DFT results

Within DFT-r2SCAN, AlGaO$_3$ (R$\bar{3}$c) is found to have an average electron effective mass of 0.34 m₀.
Within DFT-PBE, Al$_6$TaTi (Cmmm) (+3% biaxial strain in the (010) plane, other dimensions held) is found to have a D(E) averaged from about 0.2 eV below to about 0.2 eV above E$_F$ of 0.345 states/eV per atom, an E(ε) − E(0) of 25.39 meV per atom and an average of the two in-plane principal stresses (tension taken as positive) of 8.028 GPa.